We ran r2SCAN+rVV10 on Ag₂Sc₃AsTe₄ in R-3m and found that its shear modulus G is 28 GPa and its modulus of elasticity in tension is 74 GPa. We ran r2SCAN, intrinsic part, bands filled at 300 K on Ta₃GaC in Cmcm and found that its spin Hall conductivity (r2SCAN) is -1165 ħ/e S/cm and its SHC for spin along the spin-current direction (r2SCAN) is 149 ħ/e S/cm. We ran an optimally tuned hybrid (PBE-based) on Pb₃GeS₄ in Pm and found that its optimally tuned α_SR is 21.4 % and its mean-square spread of the Wannier orbital chosen for optimal tuning is 4.21 Å². When Er2Ni2Si3 in Cmcm is calculated with r²SCAN (remark: 4f moments left out), the total magnetic moment per atom is 0.00 Bohr magnetons per atom. We ran r²SCAN on Al₄TeS₈ in F-43m and found that its E_form is -0.83 eV per atom. We ran r²SCAN on Ge₂Mo₂N₅ in P6₃/mmc and found that its bulk elastic modulus is 110 GPa. When Sr₂ZnReO₆ in I4/m is calculated with r²SCAN, the maximum magnetic moment on an individual atom is 0.45 μ_B, the spontaneous magnetization is 0.09 T, the magnitude of the spin polarization at the Fermi level is 100 % and the E(lowest non-FM order) − E(FM) is 5 meV per magnetic atom. When CrN₂ in P-6m2 is calculated with r²SCAN, the frequency shift per unit pressure of the highest Gamma-point phonon is 4.63 cm⁻¹ per GPa, the −∂ln ω/∂ln V of the highest-frequency phonon at Γ is 1.31, the pressure-induced shift rate of the highest-frequency Raman peak is 4.63 cm⁻¹ per GPa, the lowest Grüneisen coefficient of Brillouin-zone-centre vibrations with frequencies exceeding 50 cm⁻¹ is 0.73, the B (hydrostatic compression) is 328 GPa and the highest zone-centre vibrational wavenumber excluding the longitudinal-optical (LO) shift is 1157 1/cm. We ran an optimally tuned hybrid with spin-orbit coupling on ScGaAs2 in Pmc21 and found that its calculated E_gap is 1.44 eV. When BeAl₄S₇ in C2/m is calculated with HSE06, the BTE-calculated a-axis lattice thermal conductivity κ_L at T = 300 K at the HSE06 level is 2.36 W m-1 K-1, the HSE06-BTE κ_l ∥ b at 300 K is 4.69 W m-1 K-1, the κ_L,c (300 K, BTE, HSE06) is 3.11 W m-1 K-1, the MFP below which phonons contribute 50% of κ_lat at 300 K (HSE06, BTE) is 8.1 nm, the HSE06-BTE average κ_lat at 300 K with no isotope scattering is 3.36 W m-1 K-1 and the 4-phonon scattering normalised by total scattering for heat-transporting modes at 300 K (phonon Boltzmann equation, HSE06 hybrid DFT) is 18.5 %. We ran r2SCAN+U on K₇Ba₅Cu₇O₁₂ in Cm and found that its E_form is -1.69 eV per atom. We ran r2SCAN+rVV10 on GeS₂F₁₂ in Pnnm and found that its mass per unit volume is 2.91 g/cm^3 and its cohesive energy (E_coh) is 3.49 eV per atom.